## anatase TiO2 supercell of 8 formula units with 1 Gd substituting for Ti and 1 F for O, stress-free Cm structure, most stable atomic arrangement found
DD-PBE0 on r2SCAN+rVV10 geometries results
remark: not checked against measurements; 4f levels left out
calculated bandgap: 3.7 eV

## ZrO2 in the polar orthorhombic Pca2_1 phase, (111) layer biaxially strained by -1%
HSE06 on r2SCAN+rVV10 geometries results
remark: not checked against measurements
calculated bandgap: 5.5 eV

## wurtzite Ga0.75Sc0.25N with Al on 50% of the cation sites, stress-free, one quasi-random Al24Sc12Ga12N48 cell
HSE06 on r2SCAN+rVV10 geometries results
remark: this method missed its lab check
calculated bandgap (counting any defect levels): 4.6 eV

## Hf0.5Zr0.5O2 with the monoclinic P21/c structure and 25% cationic substitution by Ge, stress-free, Hf12Zr12Ge8O64 SQS supercell, one configuration
PBEsol results
remark: not checked against measurements; the monoclinic phase is strongly distorted
calculated bandgap (counting any defect levels): 3.2 eV

## wurtzite AlN with In on 8.33% of the cation sites, (0001) film at -1% biaxial strain, one quasi-random Al44In4N48 cell
HSE06 on r2SCAN+rVV10 geometries results
remark: this method missed its lab check
calculated bandgap (counting any defect levels): 4.9 eV

## rutile (100) TiO2/SiO2 SL, 2 and 1 cation planes in turn, stress-free, space group Pnnm
HSE06 on r2SCAN+rVV10 geometries results
remark: not checked against measurements
calculated bandgap: 3.3 eV

## tetragonal (P42/nmc) HfO2 with Al on 12.5% of the cation sites and compensating vacancies on 3.12% of the O sites, with the dopants clustered on neighbouring sites, variable-cell relaxation to zero stress, Hf28Al4O62 supercell
HSE06 results
remark: not checked against measurements; the tetragonal cell is distorted, and is tetragonal only on average
calculated bandgap (counting any defect levels): 6.1 eV

## rutile-phase TiO2 with 1 substitutional Si on the Ti sublattice per 8-formula-unit supercell, pseudomorphic (101) film on MoO2, P1 symmetry
HSE06 on r2SCAN+rVV10 geometries results
remark: not checked against measurements
calculated bandgap: 3.8 eV

## ZrO2 (polar orthorhombic Pca2₁) doped with Y on 6.25% of the cation sublattice and charge-balanced by vacancies on 1.56% of O sites, (001)-oriented film at -1% epitaxial strain, biaxial, one Zr30Y2O63 special quasirandom structure, uniform switching in which polar layers become spacers and vice versa
HSE06 on r2SCAN+rVV10 geometries results
calculated bandgap (at the transition state): 5.1 eV

## HfO2 (polar orthorhombic Pca2₁) doped with Ba on 3.12% of the cation sublattice and charge-balanced by vacancies on 1.56% of O sites, in-plane lattice fixed to the polar phase's (111) plane at +1% biaxial strain, most stable orientation of this phase, one Hf31BaO63 special quasirandom structure
r2SCAN+rVV10 results
remark: not checked against measurements
calculated bandgap (counting any defect levels): 4.5 eV

## polar orthorhombic Hf0.25Zr0.75O2 (space group 29) with a cation-site Ge fraction of 6.25%, unstressed, a single quasi-random Zr23Hf7Ge2O64 supercell, uniform P reversal in which polar and spacer layers trade places
HSE06 on r2SCAN+rVV10 geometries results
remark: the band's highest image may be no saddle; another path to the same state is lower
calculated bandgap (at the transition state): 5.8 eV

## bilayer of GaSe-type In2SSe (Se-In-In-S from the bottom) on InSe in AbbA BaaB stacking, registry given bottom first, anions in caps, strained to a shared lattice constant a
r2SCAN+rVV10 results
remark: not checked against measurements
calculated bandgap: 1.6 eV

## gallium-doped tetragonal ZrO2 (space group P42/nmc) with Ga on 6.25% of its cation sites and compensating vacancies on 1.56% of its O sites, in-plane lattice fixed to the polar phase's (111) plane at -3% biaxial strain, most stable orientation of this phase, one Zr30Ga2O63 special quasirandom structure
LDA results
remark: not checked against measurements
calculated bandgap (counting any defect levels): 3.9 eV

## o-HfO2 (Pca21) with 6.25 cation % La filled layer by layer into adjacent cation planes stacked along [001] and compensating vacancies at 1.56% of the O positions, mechanically free Hf30La2O63 cell, single-domain switching, spacer layers turning polar and polar layers nonpolar
HSE06 on r2SCAN+rVV10 geometries results
calculated bandgap (at the transition state): 5.1 eV

## Hf0.5Zr0.5O2 (polar orthorhombic Pca2₁) doped with Gd on 12.5% of the cation sublattice and charge-balanced by vacancies on 3.12% of O sites, (111) layer biaxially strained by +2%, one Hf14Zr14Gd4O62 quasirandom cell, no configurational averaging
HSE06 on r2SCAN+rVV10 geometries results
remark: not checked against measurements; the polar phase is strongly distorted; 4f levels left out
calculated bandgap (counting any defect levels): 5.2 eV

## Hf0.5Zr0.5O2 (polar orthorhombic Pca2₁) doped with Y on 6.25% of the cation sublattice and charge-balanced by vacancies on 1.56% of O sites, Hf15Zr15Y2O63 SQS (one configuration), (001) film strained biaxially by -2%, collective polarization reversal, o-t-o path
HSE06 on r2SCAN+rVV10 geometries results
calculated bandgap (at the transition state): 5.3 eV